DFT results

| Formula | System | Functional | Remark | Result |
|---|---|---|---|---|
| reaction Ru(CH3NC(CH3)NCH2)(Me-amd)(CO)2* → Ru(Me-amd)(CO)2* + CH3NC(CH3)NCH2* on Ru(0001) | Me-amd: N,N'-dimethylacetamidinate | optB88-vdW//rev-vdW-DF2 | this method puts whole depositions too far uphill | ΔE_rxn (species adsorbed separately) -0.51 eV |
| amorphous SiO2 with 4.1 OH per nm² | reaction [C2H3O2]* + Zr(NMe2)4 → NMe2* + [C2H3O2]Zr(NMe2)3 (Zr(NMe2)4 = tetrakis(dimethylamido)zirconium) at a full inhibitor layer of acetic acid (bound by AcOH + OH* → C2H3O2* + H2O; 3.4 per nm²), less one molecule per cell,, 1.45 nm² cell | r2SCAN+rVV10 | not checked against measurements; one patch of a glass that a learned potential made; the slab has a lower form | energy of the adsorbed products relative to the separated reactants -1.06 eV; E(separated products) − E(separated reactants) -0.70 eV |
| amorphous HfO2 with 6.7 OH per nm² | reaction Hf(NMe2)4 → HfC8H24N4(H)* (in which the surface's O-H bond parts, with what it took from the surface in brackets; Hf(NMe2)4 = tetrakis(dimethylamido)hafnium) at a full inhibitor layer of benzenethiol (bound by PhSH + OH* → C6H5S* + H2O; 4.2 per nm²), less one molecule per cell,, 1.19 nm² cell | ωB97M-V//r2SCAN+rVV10 | not checked against measurements; one patch of a glass that a learned potential made | energy of the adsorbed products relative to the separated reactants -1.95 eV |
| decomposition of surface-bound CO2 to surface-bound CO and oxygen adatom on Co(0001) | - | r2SCAN+rVV10//rev-vdW-DF2 | not checked against measurements | ΔE_rxn (species adsorbed separately) -1.07 eV |
| CH2CH* → C2H2* + H* on the Si-terminated Mo5Si3(110) surface | - | RPBE//rev-vdW-DF2 | not checked against measurements | ΔE_rxn (species adsorbed separately) -0.31 eV |
| amorphous Si3N4 with surface densities of 4.3 NH2 and 4.3 NH per nm² | reaction [C6H5S]* + MoCl5 → Cl* + [C6H5S]MoCl4 at a full inhibitor layer of benzenethiol (bound by PhSH + NH2* → C6H5S* + NH3; 3.4 per nm²), less one molecule per cell,, 1.16 nm² cell | rev-vdW-DF2//r2SCAN+rVV10 | not checked against measurements; its edge-sharing tetrahedra may be unusually reactive; its electronic state is in doubt; one patch of a glass that a learned potential made; the slab has a lower form | energy of the adsorbed products relative to the separated reactants -1.37 eV |
| reaction Ni(dmap)* → Ni(CH3N(CH3)CHCH(CH3)O)* + H* on Ni/Si-terminated NiSi(111) | dmap: 1-dimethylamino-2-propoxide | r2SCAN+rVV10//rev-vdW-DF2 | this method puts whole depositions too far uphill | ΔE_rxn (species adsorbed separately) 0.14 eV |
| H* + Ta(CH3)3Cl2* → HCl* + Ta(CH3)3Cl* on Si-terminated TaSi2(10-12) | - | optB88-vdW//rev-vdW-DF2 | this method puts whole depositions too far uphill | ΔE_rxn (species adsorbed separately) 1.30 eV |
| the reaction CH3OH* → CH3* + OH* on Mo/N-terminated β-Mo2N(001) | - | rev-vdW-DF2 | not checked against measurements | ΔE_rxn (species adsorbed separately) -1.01 eV |
| decomposition of chemisorbed or physisorbed CCHCHCHCC to surface-bound CCCHCHCC and H on Al/Ni-terminated NiAl(110) | - | optB88-vdW//rev-vdW-DF2 | not checked against measurements | ΔE_rxn (species adsorbed separately) 0.25 eV |
| bare Mo(110) surface | reaction MoO2Cl2 → MoO2Cl* + Cl* at a full inhibitor layer of acetylacetone (enol) (bound by Hacac → C5H7O2* + ½ H2; 3.3 per nm²), 1.54 nm² cell | optB88-vdW//r2SCAN+rVV10 | not checked against measurements | energy of the adsorbed products relative to the separated reactants 0.44 eV |
| clean Ge(001)-2×1 | reaction P (adatom) + Ge (top layer) → P (top layer) + Ge (adatom) (an adatom's exchange into the top layer), 2.56 nm² cell | rev-vdW-DF2//r2SCAN+rVV10 | not checked against measurements | Δ_rE -0.25 eV |
| cleavage of chain-like *C6 into *CCCC and *C2 on the (111) facet of Rh | chain-C6: a chain of bare carbon atoms | rev-vdW-DF2 | not checked against measurements | ΔE_rxn (species adsorbed separately) 0.32 eV |
| reaction Ti(CH3CH(CH3)O)4* + H* → Ti(CH3CH(CH3)O)3* + CH3CH(CH3)OH* on Al-terminated Al3Ti(110) | - | RPBE//rev-vdW-DF2 | this method puts whole depositions too far uphill | ΔE_rxn (species adsorbed separately) 0.06 eV |
| the reaction CH3NH2* → CH3* + NH2* on Al/Co-terminated CoAl(110) | - | optB88-vdW//rev-vdW-DF2 | not checked against measurements | ΔE_rxn (species adsorbed separately) -0.36 eV |
| reaction cyclo[C(CH2CH3)CH2CH2CHCH]* → EtCpH* + H* on Co/Si-terminated CoSi2(110) | EtCpH: 1-ethylcyclopentadiene | rev-vdW-DF2 | not checked against measurements | ΔE_rxn (species adsorbed separately) -0.06 eV |
| reaction 2 NH2* → NH3* + NH* on Hf/N-terminated HfN(100) | - | rev-vdW-DF2 | not checked against measurements; the program warned about an electronic state | ΔE_rxn (species adsorbed separately) 1.08 eV |
| dissociation of adsorbed CHCHCHCC into adsorbed C2H2 and CHCC on the Si-terminated NbSi2(10-12) surface | - | r2SCAN+rVV10//rev-vdW-DF2 | not checked against measurements; the surface itself rearranges | ΔE_rxn (species adsorbed separately) 0.25 eV |
| MoOI4* → MoOI3* + I* on the Si-terminated Mo3Si(110) surface | - | optB88-vdW//rev-vdW-DF2 | this method puts whole depositions too far uphill | ΔE_rxn (species adsorbed separately) -1.08 eV |
| scission of a ring bond in cyclo[CCHCHCHCH]*, yielding CHCHCHCHC*, on Ir(111) | - | rev-vdW-DF2 | not checked against measurements | ΔE_rxn (species adsorbed separately) -0.77 eV |
| the reaction SiHI* → SiI* + H* on Cu(111) | - | optB88-vdW//rev-vdW-DF2 | not checked against measurements | ΔE_rxn (species adsorbed separately) 0.11 eV |
| MoO(OH)Cl2* + H* → MoOCl2* + H2O* on Si-terminated tetragonal MoSi2(112) | - | r2SCAN+rVV10//rev-vdW-DF2 | this method puts whole depositions too far uphill | ΔE_rxn (species adsorbed separately) 0.87 eV |
| P2O5-SiO2 glass with an atomic ratio Si:P of 8:1 (model composition Si32P4O74) | reaction Si-O + H2 → Si-H + H-O of one molecule with one Si-O bond, at one 1.63 Å bond picked for a low product, with the attacked Si bonded to 4 O, and the leaving O to 2 Si at an angle of 156° to the bond | r2SCAN+rVV10 | this method missed its lab check on reaction energies; the glass is a bond-switching model | overall reaction energy from the free gas molecule and guest-free glass to the product (negative if downhill) 0.51 eV |
| the reaction CpH* → (Cp)* + H* on Al/Ir-terminated IrAl(110) | - | optB88-vdW//rev-vdW-DF2 | not checked against measurements | ΔE_rxn (species adsorbed separately) 0.14 eV |